Computed values

At the DFT-PBEsol level, HfZrTi$_{2}$Ta$_{4}$Ge$_{4}$ in No. 38 shows a density of states within about 0.4 eV of the Fermi level of 0.556 states/eV per atom and a highest zone-centre vibration of the computed cell of 270.9 cm⁻¹. According to DFT-PBEsol, Cd$_{2}$Pb$_{2}$ZnSe$_{5}$ in No. 160 (fixed Cd$_{2}$Hg$_{2}$ZnSe$_{5}$ cell) has a theoretical band gap of 0.68 eV.